Calculated properties

At the HSE06 hybrid DFT level, oxygen-site carbon (C_O) in periclase (MgO) (charge +1, spin 3/2, about Oh symmetry, nucleus: C with 6 Mg at 2.25 Å, part of the defect and with the most spin) shows an A(¹³C) principal value (smallest in magnitude) of 0.43 MHz, a ¹³C hyperfine principal value A2 (intermediate in magnitude) of 0.43 MHz, an A(¹³C) principal value (largest in magnitude) of 0.43 MHz and a core contribution to A_iso(¹³C) of -84.5 MHz.
According to HSE06 hybrid DFT, Zn on Ga's site next to a vacancy of O in InGaZnO4 (P2/m) (with its cations ordered, on the O site with 2 Ga + 2 Zn neighbours at a mean 1.99 Å, net spin 1 μB at charge 0 and 0 μB at charge -1) (remark: one charge is never the lowest (negative U)) has an offset ΔQ of the potential energy curve minima for charge states 0 and -1 of 4.59 amu^½ Å and a ΔR_max between charge states 0 and -1 of 0.29 angstrom.
At the r2SCAN meta-GGA level, orthorhombic NbNiGe (Pnma, No. 62) (r2SCAN-relaxed structure, b < a < c) shows a Sharvin conductance per unit area through the (111) plane of 0.360 ×10¹⁵ S/m².
According to r2SCAN meta-GGA, an O atom (neighbours Ga at 1.94 Å (which has 4 O), In at 2.07 Å (4 O), In at 2.19 Å (6 O), In at 2.30 Å (6 O)) in amorphous phase of In-Ga-Zn-O with 3:1:1 cation stoichiometry (defect-free, melt-quenched sample 2) (remark: not checked against measurements; a learned potential made the glass) has an initial-state contribution to the O 1s binding energy shift from the average over O atoms in the defect-free film of 0.88 eV.
According to ωB97X-D3(BJ), gaseous SnMe3(SiH3)⁻ (doublet, anion of: trimethyl(silyl)tin) (remark: the ion is at best metastable) has a length of the shortest bond between central Sn and ligand C of 2.187 angstrom, a max. central atom-ligand distance d(Sn-C) of 2.247 angstrom, an internuclear separation R(Sn–Si) of 2.748 angstrom, a smallest angle subtended at tin by two bonded carbon atoms of 97 °, a widest C–Sn–C angle of 100 ° and a narrowest C–Sn–Si angle of 100 °.
According to rev-vdW-DF2, SiBr₄* → SiBr₃* + Br* on the Si-terminated (10-11) surface of hexagonal MoSi₂ (remark: the surface itself rearranges) has a TS Br···Si distance (bond cleavage) of 2.58 angstrom, a magnitude of the imaginary frequency at the transition state in the rigid-slab approximation of 39 cm^-1, a Bader charge on the adsorbate in the transition state (net) of -0.40 e and a ZPVE correction to the forward barrier height of -0.03 eV.
At the DD-PBE0 level, interstitial H in amorphous In-Zn oxide (In:Zn = 2:1) (168-atom sample no. 8, Fermi level at the conduction band minimum, against ½H2) (remark: a learned potential made the glass; not checked against measurements; corrected for the glass's own relaxation) shows a minimum formation energy among the sites for charge +1 of -1.29 eV.
According to HSE06 hybrid DFT, Be on Ga's site in beta-Ga2O3 (C2/m) (on the 4i site with 4 O neighbours at a mean 1.85 Å) (remark: not checked against measurements) has a ZPL of the conduction-band-to-defect transition (initial charge state 0) of 2.99 eV, a dFC (electron capture, initial charge state 0) of 1.55 eV, a mean phonon energy ħω for electron capture at q = 0 of 58 meV, a lower limit of the Huang-Rhys parameter for electron capture at q = 0 of 26.6, a classical electron capture barrier for charge state 0 of 0.34 eV and a peak emission energy Eem for electron capture at charge 0 (if radiative) of 1.44 eV.
At the r2SCAN meta-GGA level, the hydrogen–phosphorus complex (Hᵢ–P_N) in wurtzite GaN (charge -1, Cs symmetry, local vibrational mode: the highest of 3, mainly a stretch of Ga-H) shows a Δω_harm (H→D at the defect) of -516.9 cm^-1 and a harmonic H/D frequency ratio with the defect's H replaced by D of 1.400.
At the ωB97M-V//PBE0-D3(BJ) level, the gas-phase reaction Cu(hfac)(vtms) → Cu(vtms) + hfac (hfac: hexafluoroacetylacetonate, vtms: vinyltrimethylsilane, SiC5H12) (remark: not checked against measurements) shows a reaction enthalpy ΔrH at T = 298 K of 499.0 kJ/mol.
According to r2SCAN meta-GGA, an O atom (neighbours Ga at 1.84 Å (which has 4 O), In at 2.11 Å (4 O), In at 2.18 Å (5 O); 3.23 Å from the defect) at an O vacancy (charge +1; the missing O was bonded to 4 In; nearest metals In at 1.9 Å, In at 2.3 Å, In at 2.5 Å, In at 2.7 Å and In at 3.6 Å) in amorphous phase of In-Ga-Zn-O with 2:1:1 cation stoichiometry (remark: a learned potential made the glass; this form is never the stable one in HSE06) has a local s spin magnetization inside the PAW sphere of 0.005 electrons and a p component of the local spin magnetization in the PAW sphere of 0.046 electrons.
According to transition-state theory on optB88-vdW//r2SCAN+rVV10, the reaction Hhfac → hfac* + H* (by O-H scission; Hhfac = hexafluoroacetylacetone (enol)) on amorphous HfO₂ film surface with an areal OH density of 6.7/nm² (cell footprint 1.19 nm², gas pressure set to 10 Pa) (remark: r2SCAN+rVV10 missed its lab check on sticking probabilities; no saddle was found; one patch of a glass that a learned potential made; the product can fall back, so it assumes a further step that takes 1 s) has a log10 of the site-normalized net reaction rate in s⁻¹ at 150 °C, with competing channels neglected of 4.2, a log10 of the site-normalized net reaction rate in s⁻¹ at 250 °C, with competing channels neglected of 1.7, a log10 of the site-normalized net reaction rate in s⁻¹ at 350 °C, with competing channels neglected of -0.9 and a log10 of the site-normalized net reaction rate in s⁻¹ at 450 °C, with competing channels neglected of -2.7.
According to HSE06 hybrid DFT, arsenic at an interstitial site (Asᵢ) in trigonal YOF (remark: a lower state may be missing; the guest may have taken a host atom's site; a further charge may be stable; this method missed its lab check) has an upper limit of the stable charge-state range of 5 e and a lower end of the stable charge-state range of -3 e.
At the detailed balance with unit sticking on r2SCAN+rVV10//rev-vdW-DF2 level, CHCCHCO adsorbed on the Ru(10-11) surface (remark: the same calculation in rev-vdW-DF2 missed its lab check on binding energies) shows a desorption rate constant at 200 °C, log10(k/s⁻¹) of -41.0, a desorption rate constant at 300 °C, log10(k/s⁻¹) of -30.3 and a desorption rate constant at 400 °C, log10(k/s⁻¹) of -22.8.
According to ωB97M-V with measured sublimation enthalpies and rev-vdW-DF2's formation energy of the solid, the reaction Sc(acac)3(g) + 3 [AlH(CH3)2]2(g) → Al3Sc(s) + 3 Al(acac)(CH3)2(g) + 6 CH4(g) (acac: acetylacetonate) (remark: this method missed its lab check) has an enthalpy of reaction at 298 K of -3.63 eV.
At the ωB97M-V without VV10//ωB97X-D3(BJ) level, gaseous RuMe4 (name: tetramethylruthenium) (remark: not checked against measurements) shows a mean static electronic polarizability volume α′ of 14.9 Å³.
At the RPBE//r2SCAN+rVV10 level, the reaction Al* + TMEDA(g) → Al(TMEDA)* (TMEDA = tetramethylethylenediamine) at a top Al atom (originally bonded to 4 F and 2 O) on amorphous AlOF (in a rebuilt form of the surface, 1.39 nm² cell) (remark: not checked against measurements; a state may be metastable; one site of one small amorphous model) shows a ligand uptake energy (negative = exothermic) of 0.57 eV.
At the r2SCAN+rVV10//rev-vdW-DF2 level, the reaction SiC* → C* + Si* on Si-terminated C54-TiSi2(111) (remark: not checked against measurements; the surface itself rearranges) shows an energy change of the surface reaction, each species adsorbed on its own of 0.58 eV.
According to r2SCAN+rVV10//rev-vdW-DF2, the reaction C2H4* + O* → CH2CH* + OH* on Ir(211) (remark: not checked against measurements) has an energy change of the surface reaction, each species adsorbed on its own of -0.18 eV.
At the r2SCAN meta-GGA level, B interstitial at the Σ5 (310)[001] symmetric tilt grain boundary in CsCl-type RuAl (preferred interstitial site, areal solute density 1/0.84 nm⁻²) (remark: not checked against measurements) shows an interstitial segregation energy with respect to bulk RuAl (negative if segregation is exothermic) of -1.36 eV.
At the r2SCAN-D4//ωB97X-D3(BJ) level, the reaction TaOBr(g) → TaBr(g) + O(g) (remark: not checked against measurements; a ground state's spin is unsure) shows a BDE at 0 K of 8.43 eV.
At the r2SCAN-D4//ωB97X-D3(BJ) level, TiCl₃(NCO)(g) dissociating to TiCl₃(g) and NCO(g) (remark: not checked against measurements) shows a BDE at 0 K of 4.22 eV.
At the HSE06 on r2SCAN+rVV10 geometries level, Sb-doped m-ZrO₂ (P21/c), 6.25 cat% Sb, with 1.56% compensating O vacancies (fully relaxed Zr₃₀Sb₂O₆₃ supercell, one special quasi-random structure) (remark: not checked against measurements) shows a calculated electronic band gap (counting any defect levels) of 3.01 eV.
At the r2SCAN+rVV10 level, wurtzite AlN with 16.7% Zn and 16.7% Zr on the cation sublattice (unstressed single-domain crystal, disorder represented by a single Al₃₂Zn₈Zr₈N₄₈ quasirandom cell) (remark: not checked against measurements) shows a C11 of 314 GPa, a C12 of 144 GPa, a C13 of 124 GPa, a C33 of 266 GPa and a C44 of 93 GPa.
According to r2SCAN+rVV10, a capacitor at V = 0 (film: wurtzite Ga₀.₆₇Sc₀.₃₃N (0001), both electrodes: TiN (111) with Ti termination) (8 cation layers thick, ordered alloy with zigzag minority-cation chains, rock-salt TiN strained to match the film, single domain) (remark: not checked against measurements) has an algebraically smaller principal strain of the electrode made commensurate with the film (compression negative) of -4.1 % and a max. principal electrode strain for lattice matching to the film (tensile > 0) of -4.1 %.
According to RPBE//rev-vdW-DF2, CH₂CC* + CH₂* formation from CH₂C(C)CH₂* on the (10-11) plane of ε-TaN with a terminating N layer (remark: not checked against measurements) has an energy change of the surface reaction, each species adsorbed on its own of -0.74 eV.
According to r2SCAN+rVV10, a freestanding rutile-type GeO₂ (P42/mnm) nanosheet with (110) faces and a thickness of 4 cation layers ((2×1) cell, NH-for-O substitution at a coverage of 2 per 36 Å² on each side) (remark: not checked against measurements) has an average bond length d_avg of surface O coordinated to 3 metal atoms of 1.92 angstrom and a ⟨q_Bader⟩ of surface O_3c of -1.29 e.
At the TASK on r2SCAN geometries level, the coherent twin boundary on (111) in InAs (F-43m) (a rotation twin, under 3% tensile strain along the plane's normal, counting the work against that constant stress, repeated every 36 Å) (remark: not checked against measurements; a shift away from the gap comes only from the repetition) shows a calculated BGN of -0.007 eV, a valence band edge shift with respect to the perfect crystal of 0.002 eV and an E_CBM − E_CBM(perfect crystal) of 0.009 eV.
At the LAK + defect scattering theory level, a missing hafnium atom (V_Hf) in orthorhombic HfAl (Cmcm, No. 63) (remark: not checked against measurements) shows an isotropic average of the dilute-limit defect resistivity per at.% of 41.7 μΩ cm per at.%.
According to B2GP-PLYP-D3(BJ)//ωB97X-D3(BJ), the gas-phase dissociative electron attachment e⁻ + SnMe2(OH) → SnMe2⁻ + OH (remark: not checked against measurements) has a thermochemical reaction threshold ΔE(0 K) of 2.08 eV.
At the ωB97X-D3(BJ) level, gaseous ZnMe(OMe)⁺ (doublet, cation of: methoxo(methyl)zinc) shows a Zn–C distance (center to ligand) of 1.913 angstrom, an internuclear separation R(Zn–O) of 1.959 angstrom and an angle subtended at Zn by C and O of 178 °.
At the r2SCAN+rVV10 level, the band of the Si-H stretch of SiH2 bonded to Ge and Si (2 modes per cell) at the reacting site after the step Si2H6(g) → Si2H5* + H* (at two bonded surface atoms (bare Ge and bare Ge)) on H/Ge(110) (H-capped everywhere but the reacting site) (1.4 nm² surface cell) (remark: the product may have lower forms) shows an average interatomic distance in the bonds that stretch of 1.491 angstrom and a bond-projected interatomic force constant in Cartesian coordinates of 16.1 eV/Å².